Simulation summary

MACE-MPA-0 (machine-learned potential) run on trigonal ReMoWO9 in P3m1 finished: Debye temperature from elastic constants = 496.1 K
PET-OMat-S (machine-learned potential) run on orthorhombic ordered AlAs0.5Sb0.5 in Pmm2 finished: Debye temperature from elastic constants = 323.3 K
DFT-PBE run on orthorhombic ordered GaAs0.5Sb0.5 in Pmc21 finished: Debye temperature from elastic constants = 275.4 K
DFT-PBEsol run on KRbHfCl6 in F-43m finished: Debye temperature from elastic constants = 172.5 K
SevenNet-0 (machine-learned potential) run on triclinic MgSn3Ge2Si2N8 in P1 finished: Debye temperature from elastic constants = 406.4 K
MACE-MPA-0 (machine-learned potential) run on cubic Cs2NbSbO6 in Fm-3m finished: Debye temperature from elastic constants = 509.9 K
PET-OMAD-S+D3(BJ) (machine-learned potential) run on cubic Zn4SO3 in P-43m finished: Debye temperature from elastic constants = 335.5 K
PET-OMat-S (machine-learned potential) run on CuAu-ordered Al0.5Ga0.5N in P-4m2 finished: Debye temperature from elastic constants = 736.1 K
DFT-PBE run on cubic ordered Zn0.25Cd0.75S in P-43m finished: Debye temperature from elastic constants = 244.0 K
DFT-PBEsol run on monoclinic InGaAl2SbAs3 in Pm (remark: doubtful) finished: Debye temperature from elastic constants = 288.4 K
MACE-MPA-0 (machine-learned potential) run on ZnCd3O4 in P-43m finished: Debye temperature from elastic constants = 248.8 K
DFT-PBEsol run on monoclinic In2AlBP4 in Cm finished: Debye temperature from elastic constants = 391.3 K
SevenNet-0 (machine-learned potential) run on InGaSc2O6 in Cm finished: Debye temperature from elastic constants = 430.4 K
MACE-MPA-0 (machine-learned potential) run on tetragonal Ca2ZnCdO4 in P-42m finished: Debye temperature from elastic constants = 302.9 K
PET-OMat-S (machine-learned potential) run on orthorhombic ordered HgSe0.25S0.75 in Pmm2 finished: Debye temperature from elastic constants = 166.6 K
DFT-PBE run on monoclinic ordered Ga0.75Al0.25Sb in Cm finished: Debye temperature from elastic constants = 253.1 K
DFT-PBEsol run on In2Al2PAs3 in Pmm2 finished: Debye temperature from elastic constants = 310.9 K
PET-MAD-S 1.6 (machine-learned potential) run on cubic Zn3SnTe4 in Pm-3m finished: Debye temperature from elastic constants = 247.3 K
PET-OMAD-S (machine-learned potential) run on cubic ordered K0.25Na0.75H in Pm-3m finished: Debye temperature from elastic constants = 421.4 K
DFT-PBEsol run on SnSiO4 in C2 finished: Debye temperature from elastic constants = 252.6 K
DFT-PBEsol run on monoclinic ordered Sc0.5In0.5N in C2/m finished: Debye temperature from elastic constants = 606.7 K
MACE-MPA-0+D3(BJ) (machine-learned potential) run on monoclinic ZnCdP2O7 in C2 finished: Debye temperature from elastic constants = 459.9 K
DFT-PBE run on tetragonal ordered GaSb0.5P0.5 in P-4m2 finished: Debye temperature from elastic constants = 309.4 K
MACE-MPA-0 (machine-learned potential) run on cubic ordered Mg0.75Zn0.25O in Pm-3m finished: Debye temperature from elastic constants = 744.5 K